Calculated properties

Task: estimate the r2SCAN+rVV10 result for Ga(NMe2)3 adsorbed on bare amorphous InGaZnO4 (not dissociated, surface concentration 0.86E14 cm-2) (remark: the gap nearly closes, so it's sensitive to the cell and method; one small patch, and a learned potential made the glass; a bond of the surface opens).
Answer: shortest adsorbate–surface N–Zn distance 2.01 Å, shortest adsorbate–surface N–Ga distance 1.92 Å, shortest adsorbate–surface Ga–O distance 1.81 Å, largest change in d(Ga–N) from the free to the adsorbed molecule 0.229 Å and largest change in d(C–N) from the free to the adsorbed molecule 0.044 Å

Q: What does r2SCAN+rVV10 give for atomic N adsorbed on fluorinated wurtzite ZnO(10-10), with 11.9 F per nm² (coverage of 0.75 nm⁻²) (remark: the surface is metastable, as it has a lower form; a bond of the surface opens)?
A: The shortest adsorbate–surface N–Zn distance is 1.99 Å and the shortest adsorbate–surface N–O distance is 1.36 Å.